Simulation summary

Ca5Bi [Cmmm]
functional: DFT-r2SCAN
C44: 18.7 GPa
C55: 26.9 GPa
C66: 20.3 GPa

Fe4O5F3 [P1]
functional: r2SCAN+U
C45: -1.2 GPa
C46: -3.6 GPa
C56: -1.3 GPa